First-principles data

trigonal Sr3YFe2O9 [P-3m1] was studied in r²SCAN+U, where its site moments (Fe) equals 3.16 μB.
Within DFT (r2SCAN), monoclinic Ca3Ce2UN6 [C2/m] is found to have a site moments (Ce) of 0.47 μB and a site moments (U) of -0.88 μB.